First-principles data

crystal; case; functional; remark; surface excess stress per side of the slab, parallel to the 5.22 Å cell axis (negative if compressive) [N/m]; excess in-plane normal force per unit width per face perpendicular to the 5.22 Å cell edge (positive in tension) [N/m]; magnitude of the shear component of the excess stress per face along the 5.22 Å axis [N/m]
unsupported 8-cation-layer (011) slab cleaved from ferroelectric o-HfO2 (Pca21); polar axis c, with 1 HCl taken up on each face per 37 Å² cell; r²SCAN+rVV10; "not checked against measurements; includes the effect of the field from its faces' net charge; it may have no barrier to the lower form; only metastable"; -1.28; 0.43; 0.09